crystal, symmetry, system, method, remark, result
Si–O bond cleavage in Si(OH)₂F-OSiH₃ (a cluster model of SiO₂) by HF in aqueous solution, -, "with 4 extra explicit water molecules and 1 M etchant, via an associative route", r2SCAN-D4/SMD//B3LYP-D4, this method missed its lab check, maximum Gibbs energy rise from the reactants or any minimum to a later transition state at 25 °C 32.4 kJ/mol; log10(k_Eyring/s⁻¹) per bond at 25 °C with 1 mol/L etchant 7.1
indium mononitride (InN), -, "indium-site silicon, q = +1, defect density 1×10²⁰ cm⁻³, without phonon-carrier scattering, orientational average", HSE06 (partly with r2SCAN force constants) + T-matrix and Boltzmann transport, the same calculation in r2SCAN missed its lab check on dopants that give free carriers; the defect's scattering is probably a little low, 200 K lattice thermal conductivity 97.4 W/(m K); 400 K lattice thermal conductivity 51.3 W/(m K); 600 K lattice thermal conductivity 35.5 W/(m K)
"hydroxylated (101) surface of α-cristobalite SiO₂, 4.9 OH nm⁻², all single silanols", -, "reaction O-H* + MnCp2 → O-Mn(C5H5)* + CpH (first ligand exchange), 1.63 nm² supercell", transition-state theory on rev-vdW-DF2//r2SCAN+rVV10, r2SCAN+rVV10 missed its lab check on barriers; a spin crossing wasn't calculated, log10(k/s⁻¹) from the adsorbed state at 100 °C -4.3; log10(k/s⁻¹) from the adsorbed state at 200 °C -0.4; log10(k/s⁻¹) from the adsorbed state at 300 °C 2.1; log10(k/s⁻¹) from the adsorbed state at 400 °C 3.8
rutile (titanium(IV) oxide), -, "titanium-site osmium, charge 0, spin 1, about D2h symmetry, nucleus: Ti with 6 O at 1.91 to 2.00 Å, 3.59 Å from the atom with the most spin, mean of 4 alike", HSE06, hardly checked against measurements for such a metal, isotropic hyperfine parameter a for ⁴⁷Ti -0.52 MHz; A_dip(⁴⁷Ti) (A∥ = A_iso + 2A_dip) -0.30 MHz
near-interface O vacancy in interface model 2 of GeO₂ on Ge(001), -, "1.5 Å into the Ge from interface 1, total charge 0, reaction: Ge-Ge + H2 → Ge-H + H-Ge", HISS, one path at one site in one model; not checked against measurements, activation barrier in the forward direction 2.74 eV
6-layer MoS₂ stacked AbA BcB CaC BcB CaC BcB from bottom to top, -, "stacking listed bottom to top, anions in uppercase", optB86b-vdW, not checked against measurements, VBM relative to the vacuum level above -5.456 eV; CBM vs. vacuum (top surface) -4.505 eV
gallium mononitride (GaN), -, "gallium-site iridium, charge +1, spin 1/2, about Cs symmetry, nucleus: N with 3 Ga at 1.94 to 1.99 Å and 1 Ir at 1.99 Å, 1.99 Å from the atom with the most spin, mean of 2 alike", r2SCAN on HSE06 geometries, -, quadrupolar coupling constant CQ for nitrogen-14 1.11 MHz; N↑ − N↓ in the atom's Voronoi cell 0.119 electrons
amorphous HfO2 between TiN(001) electrodes, -, N atom (bonded to 6 Ti at 2.06 to 2.13 Å; 3.5 Å from the defect's centre; 2.1 Å into the electrode from the electrode's outer plane) at interstitial H (3.2 Å into the electrode from the electrode's outer plane) in a stack, LAK ΔSCF on r2SCAN geometries, "atoms' shifts narrowly missed their lab check; one small model of the interface; the stack has a lower, rebuilt form", "N 1s CEBE (zero at EF, scale calibrated to one measured line) 397.28 eV; shift in the nitrogen 1s binding energy from its average in the interior of the electrode in the structure without the defect 0.22 eV"
In-Zn-O in the amorphous phase (In:Zn at. ratio 2:1), -, "Zn atom (bonded to 4 O; 3.97 Å from the defect) at interstitial H (charge +1; as a hydroxyl; nearest metals Zn at 2.5 Å, In at 2.6 Å, In at 2.6 Å, Zn at 2.7 Å and In at 2.8 Å)", r2SCAN, such values missed their lab check; a learned potential made the glass, ⁶⁷Zn quadrupole coupling constant (C_Q) 18.3 MHz; EFG asymmetry parameter η 0.16
gas-phase dissociative electron attachment e⁻ + VH(OEt)3 → VH(OEt)2⁻ + OEt, -, -, PBE0-D3(BJ)//ωB97X-D3(BJ), not checked against measurements; a structure keeps a stray imaginary mode, "Eth (thermochemical, 0 K) 2.46 eV"
the gas-phase protolysis Ti(CH3)Cl3 + HI → Ti(CH3)Cl2I + HCl, -, -, transition-state theory with Eckart tunneling on PBE0-D3(BJ)//ωB97X-D3(BJ), the same calculation in ωB97M-V missed its lab check on rates, log10 of the bimolecular rate constant in cm³/(molecule·s) at 100 °C (high-pressure limit) -19.5; log10 of the bimolecular rate constant in cm³/(molecule·s) at 200 °C (high-pressure limit) -18.1; log10 of the bimolecular rate constant in cm³/(molecule·s) at 300 °C (high-pressure limit) -17.1; log10 of the bimolecular rate constant in cm³/(molecule·s) at 400 °C (high-pressure limit) -16.4
an extra La atom in amorphous Cu50Ta50, -, "relaxed from the largest voids, mean over sites", PBEsol on r2SCAN geometries, not checked against measurements; a learned potential made the glass, solution energy with bulk lanthanum as the reference state 1.69 eV
yttrium sesquioxide (Y₂O₃), "Ia3̄, No. 206", "bixbyite structure, shear on (011) along [100], other stress components relaxed", r2SCAN, -, τ_true at shear strain γ = 1.4% 1.05 GPa; τ_true at shear strain γ = 3.5% 2.60 GPa; τ_true at shear strain γ = 7% 5.16 GPa; τ_true at shear strain γ = 10.5% 7.63 GPa; τ_true at shear strain γ = 14% 9.94 GPa; τ_true at shear strain γ = 17.5% 12.0 GPa
bare AlN(101̄0) surface, -, "C atom (bonded to H, 2 C and Ru; one of 7 alike) of intact adsorbed Ru(EtCp)2, at a coverage of 0.59/nm²", HSE06 ΔSCF on r2SCAN+rVV10 geometries, "its lab check passed, but had no case like this; partly dissociated, with a bond stretched by over 18%", "C 1s binding energy (referenced to the vacuum level of the adsorbate-free surface, calibrated to one measured line) 289.39 eV"
CF2 adsorbed on bare amorphous HfO2, -, "coverage 0.84 per nm², intact", r2SCAN+rVV10, "one small patch, and a learned potential made the glass; at best metastable, as a reacted form is lower in r2SCAN+rVV10", net atoms-in-molecules (Bader) charge on the adsorbate -0.15 e; change in vacuum level on adsorption 0.31 eV
amorphous In-Ga-Zn oxide (In:Ga:Zn = 2:3:1), -, "O atom (bonded to 2 In, 1 Ga and 1 Zn; 3.32 Å from the defect) at interstitial H (charge -1; as a hydroxyl; nearest metals In at 2.3 Å, Ga at 2.5 Å, Ga at 2.6 Å, Ga at 2.7 Å and Zn at 3.0 Å)", HSE06 on r2SCAN geometries, "such values missed their lab check; a learned potential made the glass; metals trap two of the electrons, and in HSE06 such forms are almost never as stable as charge +1; includes a lasting rearrangement of the glass", oxygen-17 quadrupolar coupling C_Q 3.79 MHz